Calculated properties

1. Zr₂FeIr (P4/mmm, tetragonal), uud state: rev-vdW-DF2+SOC electronic density of states near the Fermi level (within about 0.4 eV) 0.747 states/eV per atom, largest single-site spin moment (m_max) 1.186 μB, largest orbital moment magnitude on any atom 0.022 μB
2. NpZn₃ (Pm3̄m, cubic): HSE06 (remark: not the ground state) electronic density of states near the Fermi level (within about 0.4 eV) 0.907 states/eV per atom, largest single-site spin moment (m_max) 3.617 μB
3. Hf₅Al₃ (I4/mcm, tetragonal): PBEsol electronic density of states near the Fermi level (within about 0.4 eV) 0.997 states/eV per atom
4. TaFeN₄ (P2₁2₁2, orthorhombic): PBEsol electronic density of states near the Fermi level (within about 0.4 eV) 0.434 states/eV per atom
5. Zr₂TiCo₂Si₃ (Cmc2₁, orthorhombic): AM05 electronic density of states near the Fermi level (within about 0.4 eV) 0.794 states/eV per atom
6. Ba₈Cd₃Cu₃Zn₂ (P1, triclinic): HSE06 electronic density of states near the Fermi level (within about 0.4 eV) 0.773 states/eV per atom
7. Cu₂Co₂TeO₆ (C2/m, monoclinic): PBEsol electronic density of states near the Fermi level (within about 0.4 eV) 0.616 states/eV per atom, spin polarisation near the Fermi level -35.34 %, largest single-site spin moment (m_max) 2.398 μB
8. Sr2Pb2SiGe (Imma): PBEsol electronic density of states near the Fermi level (within about 0.4 eV) 0.649 states/eV per atom
9. TaCoSi (Pnma, orthorhombic): TPSS electronic density of states near the Fermi level (within about 0.4 eV) 0.448 states/eV per atom
10. AgNi₈In₃ (R3m, rhombohedral), at 10 gigapascals: r2SCAN-L electronic density of states near the Fermi level (within about 0.4 eV) 1.003 states/eV per atom
11. pyrochlore Lu2V2O7 (Fd-3m), no spin: r2SCAN+rVV10 electronic density of states near the Fermi level (within about 0.4 eV) 0.878 states/eV per atom
12. Sn₂BiScSe₅ (Cmc2₁, orthorhombic): PBEsol electronic density of states near the Fermi level (within about 0.4 eV) 0.177 states/eV per atom
13. MoWSi4 (P4/nmm): r2SCAN+rVV10 electronic density of states near the Fermi level (within about 0.4 eV) 0.087 states/eV per atom
14. In₆P₃NSb₂ (P3m1, trigonal): WC electronic density of states near the Fermi level (within about 0.4 eV) 0.110 states/eV per atom
15. ZrNb3Se8 (R-3m), +2.4% biaxial strain in the (0001) plane: rev-vdW-DF2 electronic density of states near the Fermi level (within about 0.4 eV) 0.567 states/eV per atom, total energy per atom referenced to zero strain 10.28 meV per atom, avg. in-plane stress (+ = tension) 3.004 GPa
16. AlInBi4Se8 (P2/m), -2% uniaxial strain along [100]: PBEsol+D3(BJ) electronic density of states near the Fermi level (within about 0.4 eV) 0.380 states/eV per atom